Computed values

Hf2Zr2TiCrN6 [C2] | r2SCAN+rVV10 (remark: not the ground state; doubtful: it includes the strain energy of another functional's geometry) | ΔH_mix relative to HfZrTiN3 (Imm2) and HfZrCrN3 (Imm2) 15.82 meV atom⁻¹